HSE06 run on Ir3Pt (space group R-3m), (11-20) surface, 8.2 Å film finished: mean density of states in a window of roughly ±0.2 eV centred on E_F = 0.856 states/eV per atom
SCAN+rVV10 run on Ag5Al (space group P-3m1) finished: mean density of states in a window of roughly ±0.2 eV centred on E_F = 0.260 states/eV per atom
HSE06 run on CaNbBi2O8 (space group #65), (010)-oriented surface, thickness t = 7.1 Å finished: mean density of states in a window of roughly ±0.2 eV centred on E_F = 0.150 states/eV per atom
SOGGA run on PrSn2 (space group #65), (100)-oriented surface, thickness t = 4.5 Å finished: mean density of states in a window of roughly ±0.2 eV centred on E_F = 2.663 states/eV per atom, spin polarization near E_F = 83.89 %, maximum atom-resolved spin moment = 2.284 μB
PBEsol run on Ge2C (space group #119) finished: mean density of states in a window of roughly ±0.2 eV centred on E_F = 0.068 states/eV per atom
HSE06 run on Ca4Sn2N, (001) slab, ~7 Å thick, indexed on the ordered crystal's axes, outermost Ca replaced by Sr finished: mean density of states in a window of roughly ±0.2 eV centred on E_F = 0.409 states/eV per atom
BLYP run on TiRhCu (space group #107), (110)-oriented surface, thickness t = 11.1 Å finished: mean density of states in a window of roughly ±0.2 eV centred on E_F = 0.770 states/eV per atom
HSEsol+SOC run on TaWMo, (100) slab, approx. thickness 13 Å, Co instead of the outermost Mo finished: mean density of states in a window of roughly ±0.2 eV centred on E_F = 0.544 states/eV per atom
HSEsol run on VNi3, (10-10) film, about 8 Å thick, with Pd for the outermost Ni finished: mean density of states in a window of roughly ±0.2 eV centred on E_F = 0.434 states/eV per atom
r2SCAN run on TaNbMo2 (space group #123), (110)-oriented surface, thickness t = 9.0 Å finished: mean density of states in a window of roughly ±0.2 eV centred on E_F = 0.867 states/eV per atom
HSE06 run on Ti4Mo3, (10-11) slab, ~11 Å thick ({433} of the parent cubic lattice), outermost Ti replaced by Ta finished: mean density of states in a window of roughly ±0.2 eV centred on E_F = 0.927 states/eV per atom
HSE12s run on MnFe2Ni (space group #156), (11-20)-oriented surface, thickness t = 3.7 Å finished: mean density of states in a window of roughly ±0.2 eV centred on E_F = 0.294 states/eV per atom, spin polarization near E_F = 0.10 %, maximum atom-resolved spin moment = 4.442 μB